First-principles data

| crystal | space group | functional | result |
|---|---|---|---|
| C12H13N3O | P-1 | r2SCAN+rVV10 | N 2p orbital occupancy per atom 3.5; normalized first moment of the occupied N 2p projected density of states about the VBM -5.20 eV |
| BaYb2CuO5 | Pnma | r2SCAN+U | Cu 3d orbital occupancy per atom 9.2; normalized first moment of the occupied Cu 3d projected density of states about the VBM -3.77 eV; O 2p orbital occupancy per atom 5.1; normalized first moment of the occupied O 2p projected density of states about the VBM -2.32 eV |